| compound | symmetry | method | enthalpy of formation [eV per atom] |
|---|---|---|---|
| BiRhS | P213 | r2SCAN meta-GGA | -0.49 |
| orthorhombic IrRhGe2 | Pmn21, no. 31 | r2SCAN meta-GGA | -0.46 |